Simulation summary

Formula & Space group & Case & lab value & Theory & Result \\
\hline
rhodium iridium phosphide (Rh$_4$Ir$_2$P) & P4/mmm & - & - & r2SCAN meta-GGA & mean atomic volume 14.0 Å³/atom \\
MgIrGa & Pnma & - & - & r2SCAN meta-GGA & theoretical density 9.68 g cm⁻³; decomposition energy ΔE$_d$ (compound minus competing phases) 25 meV per atom; energy of cohesion 4.39 eV per atom; N(E$_F$) 0.37 per eV per atom \\
rock-salt ScC & Fm$\bar{3}$m & - & - & r2SCAN+rVV10 & mean atomic volume 12.7 Å³/atom \\
(001)-oriented intermetallic ThNi surface & Pnma & nonmagnetic calculation & - & DFT (PBE) & E$_{surf}$ 1.15 J m⁻² \\
BAs-based alloy (BP fraction: 20%, dopant: Be, doping level: 10^18.73/cm³, growth temp.: 900 °C, anion share: 0.5) & - & - & - & r2SCAN & common logarithm of the number of holes per cubic centimeter 18.71; acceptor ionization energy 0.0516 eV; common logarithm of the solubility per cubic centimeter 19.35; dopant chemical potential relative to saturation -0.284 eV \\
Ir$_2$Rh$_4$AsP$_2$ & I4mm & - & - & DFT (PBEsol) & mean atomic volume 14.3 Å³/atom \\
Na2Sn2O3 & Pmc21 & - & - & r2SCAN meta-GGA & enthalpy of formation -1.50 eV per atom \\
potassium tin chloride (KSnCl$_3$) & Pnma & - & - & r2SCAN meta-GGA & clamped-ion permittivity ε$_∞$ computed with the r2SCAN functional 3.66 \\
iridium platinum silicide (IrPtSi) & Pnma & - & - & r2SCAN meta-GGA & theoretical density 16.29 g cm⁻³; decomposition energy ΔE$_d$ (compound minus competing phases) 174 meV per atom; energy of cohesion 6.39 eV per atom; N(E$_F$) 0.44 per eV per atom \\
chalcopyrite GaCuTe$_2$ & I$\bar{4}$2d & - & formation enthalpy -168.2 kJ/mol, or -0.4358 eV/atom & HSE06 hybrid DFT & enthalpy of formation -0.43 eV per atom \\
(100)-oriented C15b Ni$_4$MgLa surface & - & alternative slab cut, spin polarization off & - & DFT (PBE) & E$_{surf}$ 1.39 J m⁻² \\
(11$\bar{2}$)-oriented intermetallic Ra$_2$Pd$_2$AgTl surface & Cm & - & - & r2SCAN meta-GGA & E$_{surf}$ 0.53 J m⁻² \\